formula, system, method, shortest C-W distance [Å], Bader charge of the C solute [e], Voronoi volume of the C solute [Å³]
"asymmetric Σ75 boundary between bcc W grains with (3 -4 0) and (2 -11 10) boundary planes, misorientation 52.2°, with an interstitial C atom", "site ranked 3 of 135 by stability with a machine-learned interatomic potential (1 = most stable), 0.66 solute atoms/nm²", r2SCAN, 2.12, -1.47, 12.4